Computed values

- SrAuZn2Ga [Imm2]: DFT (r2SCAN) electrons per atom (filled shells, Au 5d) 9.7, band centre from the Fermi level (filled shells, Au 5d) -4.89 eV, electrons per atom (filled shells, Zn 3d) 10, band centre from the Fermi level (filled shells, Zn 3d) -7.46 eV, electrons per atom (filled shells, Ga 4s) 1.6, band centre from the Fermi level (filled shells, Ga 4s) -6.36 eV
- potassium protactinium plutonium oxide (K₄PaPu₃O₁₂) [Im3̄m]: r2SCAN+U electrons per atom (filled shells, Pu 6d) 1.5, band centre from the valence band top (filled shells, Pu 6d) -3.11 eV, electrons per atom (filled shells, Pu 5f) 4.6, band centre from the valence band top (filled shells, Pu 5f) -1.84 eV, electrons per atom (filled shells, O 2p) 4.7, band centre from the valence band top (filled shells, O 2p) -2.22 eV
- OsSi2 [C2/m]: DFT (r2SCAN) electrons per atom (filled shells, Os 5d) 7.2, band centre from the Fermi level (filled shells, Os 5d) -4.16 eV, electrons per atom (filled shells, Si 3p) 2.6, band centre from the Fermi level (filled shells, Si 3p) -5.21 eV
- silver(I) oxide [Ibam]: DFT (r2SCAN) electrons per atom (filled shells, Ag 4d) 9.7, band centre from the valence band top (filled shells, Ag 4d) -3.31 eV, electrons per atom (filled shells, O 2p) 5.1, band centre from the valence band top (filled shells, O 2p) -3.79 eV
- Ce-Pd-Ga compound CePdGa₃ [Cmcm]: DFT (r2SCAN) electrons per atom (filled shells, Ga 4s) 1.0, band centre from the Fermi level (filled shells, Ga 4s) -6.60 eV, electrons per atom (filled shells, Ga 4p) 2.1, band centre from the Fermi level (filled shells, Ga 4p) -3.27 eV
- Sc4Pt2Cu3 [P-3m1]: DFT (r2SCAN) electrons per atom (filled shells, Sc 3d) 1.9, band centre from the Fermi level (filled shells, Sc 3d) -2.39 eV, electrons per atom (filled shells, Pt 5d) 9.0, band centre from the Fermi level (filled shells, Pt 5d) -4.04 eV, electrons per atom (filled shells, Cu 3d) 9.7, band centre from the Fermi level (filled shells, Cu 3d) -3.03 eV
- La₂NiPN [P2₁/m]: DFT (r2SCAN) electrons per atom (filled shells, La 5d) 1.8, band centre from the Fermi level (filled shells, La 5d) -2.84 eV, electrons per atom (filled shells, La 4f) 0.2, band centre from the Fermi level (filled shells, La 4f) -2.18 eV, electrons per atom (filled shells, Ni 3d) 8.8, band centre from the Fermi level (filled shells, Ni 3d) -2.06 eV
- LiFe(AsO4)(OH) [P-1]: r2SCAN+U electrons per atom (filled shells, As 4p) 1.2, band centre from the valence band top (filled shells, As 4p) -4.71 eV, electrons per atom (filled shells, O 2p) 5.1, band centre from the valence band top (filled shells, O 2p) -2.58 eV
- Hf5Sb [C2/m]: DFT (r2SCAN) electrons per atom (filled shells, Hf 5d) 3.1, band centre from the Fermi level (filled shells, Hf 5d) -1.65 eV, electrons per atom (filled shells, Sb 5s) 1.4, band centre from the Fermi level (filled shells, Sb 5s) -10.55 eV, electrons per atom (filled shells, Sb 5p) 3.6, band centre from the Fermi level (filled shells, Sb 5p) -3.96 eV
- thulium ruthenium germanide (TmRuGe) [Pnma]: DFT (r2SCAN) electrons per atom (filled shells, Tm 5d) 2.1, band centre from the Fermi level (filled shells, Tm 5d) -2.43 eV, electrons per atom (filled shells, Ru 4d) 7.5, band centre from the Fermi level (filled shells, Ru 4d) -2.07 eV, electrons per atom (filled shells, Ge 4s) 1.3, band centre from the Fermi level (filled shells, Ge 4s) -9.17 eV
- hafnium nickel arsenide (Hf₂Ni₉As) [P4/mmm]: DFT (r2SCAN) electrons per atom (filled shells, Hf 5d) 3.2, band centre from the Fermi level (filled shells, Hf 5d) -3.50 eV, electrons per atom (filled shells, Ni 3d) 8.9, band centre from the Fermi level (filled shells, Ni 3d) -2.24 eV, electrons per atom (filled shells, As 4s) 1.7, band centre from the Fermi level (filled shells, As 4s) -12.78 eV
- C₁₉H₁₅OP [P1̄]: r2SCAN+rVV10 electrons per atom (filled shells, C 2p) 2.9, band centre from the valence band top (filled shells, C 2p) -4.85 eV, electrons per atom (filled shells, H 1s) 0.7, band centre from the valence band top (filled shells, H 1s) -5.98 eV, electrons per atom (filled shells, P 3p) 2.8, band centre from the valence band top (filled shells, P 3p) -2.80 eV